First-principles data

Compound	Symmetry	Method	Remark	First-shell ⟨d⟩ at the Ni site [Å]
Ni3NCl2I	No. 6	r2SCAN	doubtful	1.812